PBEsol gives polar orthorhombic (Pca21) ZrO2 with Ge on 3.12% of the cation sites and Ce on 3.12% of the cation sites (stress-free, one quasi-random Zr30GeCeO64 cell) (remark: not checked against measurements) a lattice parameter a of 5.272 Å, a unit-cell dimension along the b axis of 5.055 Å and a c-axis length of 5.079 Å.
harmonic transition-state theory on RPBE//rev-vdW-DF2 predicts that the reaction Si(CH3)3(OCH(CH2N(CH3)2)(CH3))* → Si(CH3)2(OCH(CH2N(CH3)2)(CH3))* + CH3* on Ni(111) has a log10 of the site-normalized backward rate constant in s⁻¹ at unit coverages, 300 °C of -4.2 and a log10 γ at 300 °C, γ = reaction probability per gas-surface collision of -31.3.
PBE0-D3(BJ) on r2SCAN+rVV10 geometries predicts that the reaction Hf-O + HBr → Hf-Br + H-O of one molecule with one Hf-O bond in HfSiO4 in non-crystalline form (single representative site, r(Hf–O) = 2.11 Å, 6 O on the attacked Hf, 1 Si + 2 Hf on the leaving O, angles to the bond 92°/135°) (remark: a learned potential made the glass; the attacked bond doesn't fully break) has a calculated transition-state band gap at Γ of 5.75 eV and a calculated cell bandgap at the Γ point after the reaction of 5.88 eV.
r2SCAN+rVV10 predicts that the band of the symmetric Hf-O stretch of OH bonded to two Hf (mixed with the Hf-O stretch of O bonded to two Hf; one mode per cell) at the reacting site after the step Hf-O-H* + Hf(NMe2)4 → Hf-O-Hf(NMe2)3* + HNMe2 (earlier: HfCl4 binds at O-H and loses Cl as HCl, then H2O replaces the grafted group's Cl with OH, releasing HCl (three times)) on α-cristobalite SiO2(101) with 4.9 single silanols per nm² (1.6 nm² cell) (remark: the product may have lower forms; less sure, as it couples to atoms that were held) has an assigned motion's contribution to the vibrational band of 47 %.
r2SCAN+rVV10 predicts that the reaction F* + H* → HF(g) (recombinative desorption) at two neighbouring top atoms (Ge-F and Ge-H) on otherwise H-covered Ge(111) (1.25 nm² cell) has a ZPE correction to the barrier of -0.09 eV and a difference in zero-point energy between the separated products and the reactant state (products minus reactant) of -0.01 eV.
DD-PBE0 on HSE06 geometries gives the Sn-Mg pair (Sn_C–Mg_C) in cubic diamond (carbon) (charge -1, spin 1/2, about C1 symmetry, nucleus: C with 4 C at 1.45 to 1.65 Å and 1 Mg at 1.84 Å, 3.07 Å from the atom with the most spin) an isotropic ¹³C hyperfine coupling constant of -14.9 MHz, a dipolar part of the ¹³C hyperfine interaction, (A∥ − A_iso)/2 of 1.65 MHz and a ∫(ρ↑ − ρ↓) dV over the atom's Voronoi cell of 0.011 electrons.
r²SCAN predicts that migration of the Ir interstitial in N3Nb4 [#139] has a Bader charge on Ir in the most stable configuration of -1.41 e, a μ(Ir) in the lowest-energy state of 0 Bohr magnetons, a relaxation volume Ω_rel of the lowest-energy state of 17.5 Å³ and a closest Ir-Nb contact in the lowest-energy structure of 2.34 Å.
r²SCAN predicts that a Zn atom (bonded to 4 O; 2.92 Å from the defect) at an O vacancy with one H 2.1 Å away (charge -1; as H on metal; the missing O was bonded to 1 Ga and 2 Zn; the metals nearest to the vacant site are Zn at 1.4 Å, Ga at 1.6 Å, Zn at 2.8 Å, Zn at 3.4 Å and Zn at 3.6 Å) in am-InGaZnO4 (remark: not checked against measurements; a learned potential made the glass; metals trap two of the electrons, and in HSE06 such forms are almost never as stable as charge +1; without the cell's charged background, about 0.2 eV higher per unit of positive charge; with the core hole its sign may differ) has an initial-state Zn 1s core-level binding energy shift relative to the Zn average in the defect-free film of 0.08 eV and a Zn 1s binding energy shift in the initial-state approximation, relative to the same atom without the defect of -0.19 eV.